Computed values

GGA-PBEsol run on Ba1 O6 Sr1 Zr2 (R3m, #160) finished: cell parameter a = 5.878 angstrom, c-axis length = 14.45 angstrom, mass per unit volume = 5.802 g/cm³, mean distance to the closest neighbouring atom = 2.208 angstrom, minimum distance from Zr to its nearest neighbors = 2.058 angstrom, distance from zirconium to the furthest atom in its first coordination sphere = 2.106 angstrom
GGA-PBEsol run on C3 N1 Ti4 (Pm3̄m, #221) finished: cell parameter a = 4.271 angstrom, mass per unit volume = 5.149 g/cm³, mean distance to the closest neighbouring atom = 2.135 angstrom
GGA-PBEsol run on Bi1 Te4 V1 (P2/m, #10), -2.4% (001) biaxial strain finished: cell parameter a = 5.839 angstrom, b-axis lattice constant = 3.694 angstrom, c-axis length = 7.737 angstrom, mass per unit volume = 7.701 g/cm³, mean distance to the closest neighbouring atom = 2.733 angstrom, minimum distance from Te to its nearest neighbors = 2.653 angstrom
GGA-PBE run on ordered NiGe₀.₅Si₀.₅ (Pmn2₁, #31), -1% (010) biaxial strain finished: cell parameter a = 3.369 angstrom, b-axis lattice constant = 5.378 angstrom, c-axis length = 5.675 angstrom, mass per unit volume = 7.045 g/cm³, mean distance to the closest neighbouring atom = 2.320 angstrom, minimum distance from Ge to its nearest neighbors = 2.364 angstrom
PBE+U run on C6 Fe12 Gd1 (R3̄m, #166) finished: cell parameter a = 9.151 angstrom, c-axis length = 7.429 angstrom
GGA-PBEsol run on Li2 Na2 O1 Se1 (R3m, #160), under an applied pressure of 12 GPa finished: cell parameter a = 3.935 angstrom, c-axis length = 17.94 angstrom, mass per unit volume = 3.207 g/cm³, mean distance to the closest neighbouring atom = 2.151 angstrom, minimum distance from Se to its nearest neighbors = 2.468 angstrom, distance from selenium to the furthest atom in its first coordination sphere = 2.650 angstrom
PBE+U run on Cr1 Ge1 Li2 O5 (Pmn2₁, #31) finished: cell parameter a = 6.435 angstrom, b-axis lattice constant = 4.553 angstrom, c-axis length = 6.707 angstrom
GGA-PBEsol run on Ni3 Pt3 Sn2 (P4̄m2, #115), [110] axis strained uniaxially by -2.4% finished: cell parameter a = 3.805 angstrom, c-axis length = 7.864 angstrom, mass per unit volume = 14.57 g/cm³, mean distance to the closest neighbouring atom = 2.652 angstrom, minimum distance from Ni to its nearest neighbors = 2.652 angstrom, distance from nickel to the furthest atom in its first coordination sphere = 2.772 angstrom
GGA-PBE run on GeCSi2O8 (P3), at 5 GPa finished: cell parameter a = 4.666 angstrom, c-axis length = 8.358 angstrom, mass per unit volume = 2.833 g/cm³, mean distance to the closest neighbouring atom = 1.522 angstrom, minimum distance from Si to its nearest neighbors = 1.596 angstrom, distance from silicon to the furthest atom in its first coordination sphere = 1.618 angstrom
r²SCAN run on In3 Ni2 Pd1 (Cmmm, #65), +3% (001) biaxial strain finished: cell parameter a = 5.575 angstrom, b-axis lattice constant = 9.495 angstrom, c-axis length = 4.293 angstrom, mass per unit volume = 8.305 g/cm³, mean distance to the closest neighbouring atom = 2.677 angstrom, minimum distance from Pd to its nearest neighbors = 2.753 angstrom
GGA-PBE run on Cr3 Mn3 P2 (C2, #5) finished: cell parameter a = 12.71 angstrom, b-axis lattice constant = 4.433 angstrom, c-axis length = 9.001 angstrom, lattice angle β of the conventional cell = 134.8 degrees
PBE+D3(BJ) run on Mo2 S1 Se2 Te1 (P3m1, #156) finished: cell parameter a = 3.298 angstrom, c-axis length = 12.79 angstrom, mass per unit volume = 7.024 g/cm³, mean distance to the closest neighbouring atom = 2.521 angstrom, minimum distance from S to its nearest neighbors = 2.413 angstrom, distance from sulfur to the furthest atom in its first coordination sphere = 2.413 angstrom
GGA-PBE run on Bi5 S9 Sb1, 2D sheet finished: cell parameter a = 6.988 angstrom, mean distance to the closest neighbouring atom = 2.747 angstrom, thickness t measured between outermost atomic centres = 6.624 angstrom, minimum distance from Sb to its nearest neighbors = 2.586 angstrom, distance from antimony to the furthest atom in its first coordination sphere = 2.586 angstrom
GGA-PBE run on CsKFe4As4 (Cmmm), -0.75% uniaxial strain along [100] finished: cell parameter a = 5.271 angstrom, b-axis lattice constant = 15.11 angstrom, c-axis length = 5.310 angstrom, mass per unit volume = 5.460 g/cm³, mean distance to the closest neighbouring atom = 2.582 angstrom, minimum distance from Fe to its nearest neighbors = 2.342 angstrom
r²SCAN run on C1 Mo1 N1 Nb1 (P3m1, #156) finished: cell parameter a = 2.955 angstrom, c-axis length = 5.537 angstrom, mass per unit volume = 8.521 g/cm³, mean distance to the closest neighbouring atom = 2.174 angstrom, minimum distance from C to its nearest neighbors = 2.150 angstrom, distance from carbon to the furthest atom in its first coordination sphere = 2.219 angstrom
GGA-PBE run on B6 Cr3 Ni20 (Fm3̄m, #225) finished: cell parameter a = 10.46 angstrom